Computed values

Task: estimate the GGA-PBEsol result for the (11$\bar{2}$0) surface plane of ordered In$_{0.5}$Ga$_{0.5}$As$_{0.5}$Sb$_{0.5}$ (space group R3m) (8.6 Å film).
Answer: mean distance to the closest neighbouring atom 2.567 angstrom, height difference between the highest and lowest nuclei in the film 7.673 angstrom and shortest nearest-neighbor distance 2.466 angstrom

Task: estimate the PBE0@PBE result for Sb$_2$Se$_3$ (space group Pnma).
Answer: computed band-gap energy 1.82 eV
Experiment gives it a band gap of 1.2 eV (orthorhombic).

Task: estimate the MACE-MPA-0 (machine-learned potential) result for CuSn4 (space group Ccce).
Answer: mean atomic volume 24.6 Å^3/atom

Task: estimate the GGA-PBEsol result for the (100) surface plane of Cu$_2$MnSn (space group Ama2) (8.5 Å film) (remark: not the ground state).
Answer: net spin moment 0.81 μB per atom